First-principles data

Within r2SCAN+rVV10, Y-substituted polar orthorhombic HfO2 with Y on 6.25% of cation sites and 1.56% of the O sites vacant to compensate it (zero external stress, single Hf30Y2O63 SQS cell, concerted ferroelectric switching via tetragonal geometry) (remark: not checked against measurements; the tetragonal structure is distorted) is found to have a ferroelectric switching barrier of 66.4 meV per formula unit and an energy difference between the reversed and initial states at fixed dopant positions of 17.9 meV per formula unit.
Within r2SCAN + T-matrix and Boltzmann transport, Cu(i) in diamond cubic silicon (#227) (charge +1, defect conc. 1E20 cm-3, w/o free-carrier scattering) (remark: this method missed its lab check on dopants that give free carriers; rough, as an atom is too loosely held to be harmonic) is found to have a κph at 300 K for a 20 nm phonon-boundary scattering length of 14.5 W/mK, a κph at 300 K for a 100 nm phonon-boundary scattering length of 30.1 W/mK and a κph at 300 K for a 1000 nm phonon-boundary scattering length of 47.7 W/mK.
Within RPBE//rev-vdW-DF2, the loss of one H atom from adsorbed SiH2I to the Mo(110) surface, leaving SiHI* and H* is found to have an energy barrier for the surface reaction from the adsorbed initial state of 0.11 eV.
Within TASK on r2SCAN geometries, R3m-phase InGaZnO4 doped on the Zn site at Al/(Al + Zn) = 25 at.% (3.1×10²¹ Al atoms/cm³) (non-SOC calculation, crystal with distinct Ga and Zn layers, ordered array of charge-neutral dopants, undoped lattice constants from r2SCAN) (remark: not checked against measurements) is found to have a Fermi level position with respect to the conduction band edge (EF − Ec) of 1.887 eV.
Within ωB97M-V//ωB97X-D3(BJ), the gas-phase dissociation TiF(OH)⁺ → Ti(OH) + F⁺ (remark: not checked against measurements; a ground state's spin is unsure) is found to have an E_diss at 0 K of 16.75 eV.
Si substituting for Ni at the coincidence interface of Si-terminated NiSi2(111) with Ta-terminated WC-type TaN(0001) (substituting on the most open Ni site, one antisite atom per 0.88 nm², matched at 7:12 surface cells, rotated by 10.9°, TaN strained by -1% and -1%) was studied in r2SCAN (remark: not checked against measurements; an idealized interface, with no sites tried inside the TaN), where its E_seg relative to a substitutional site in bulk NiSi2 (negative if bound) equals -1.01 eV.
An O atom (bonded to 3 In and 1 Ga; 2.59 Å from the defect) at an O vacancy holding one H (charge -1; as H on metal; the missing O was bonded to 2 In and 1 Zn; nearest metals Zn at 1.4 Å, Ga at 1.5 Å, In at 2.4 Å, Zn at 2.9 Å and Zn at 3.5 Å) in a-InGaZnO4 (cooling rate 3 K/ps) was studied in r2SCAN (remark: not checked against measurements; a learned potential made the glass; metals trap two of the electrons, and in HSE06 such forms are almost never as stable as charge +1; without the cell's charged background, about 0.2 eV higher per unit of positive charge; with the core hole its sign may differ), where its initial-state O 1s binding energy relative to the average for oxygen in the defect-free film equals 0.07 eV and its O 1s binding energy shift without final-state effects, relative to the same atom in the absence of the defect equals -0.24 eV.
substitutional Rh on the Zr site in amorphous Zr41Si11N48 (sample mean, one value per site) was studied in r2SCAN (remark: not checked against measurements; a learned potential made the glass; some hops don't start from their lowest state; sites were chosen for an easy hop of the host's atom), where its energy barrier for hopping into an adjacent Zr vacancy equals 1.25 eV.
Cl2 adsorbate on β-phase Si3N4(0001) with 6.0 F and 6.0 NH per nm² (molecular adsorption, coverage 0.67 nm⁻²) was studied in r2SCAN+rVV10, where its substrate deformation energy E_def,sub equals 0.01 eV, its molecular deformation energy on adsorption equals 0.00 eV, its interaction energy (E_int) of the distorted fragments, adsorbate and surface equals -0.35 eV, its ΔEc,nl on adsorption (nonlocal dispersion term) equals -0.18 eV, its change in zero-point vibrational energy on adsorption equals 0.02 eV and its highest adsorbate harmonic frequency equals 547 1/cm.
the loss of one H atom from adsorbed CH2CHCHCH to the Ru(10-11) surface, leaving CH2CHCHC* and H* was studied in optB88-vdW//rev-vdW-DF2 (remark: not checked against measurements), where its ΔE_rxn (species adsorbed separately) equals -0.57 eV.
Within PBEsol, N segregated at the Σ5 (210)[001] symmetric tilt grain boundary in fcc Cu (solute coverage of one atom per 0.86 nm²) (remark: only its sign in r2SCAN was checked against measurements) is found to have a Rice-Wang ΔW_sep per solute, most favorable free-surface site on either side of the fracture (< 0 embrittling) of -0.49 eV.
Within r2SCAN+rVV10, NH3 on the bare p(2×2)-reconstructed Ge(100) surface with buckled dimers (molecular adsorption, coverage 0.78 nm⁻²) is found to have a shortest N-Ge bond length between adsorbate and surface of 2.12 Å and a largest change in N-H bond length on adsorption of 0.005 Å.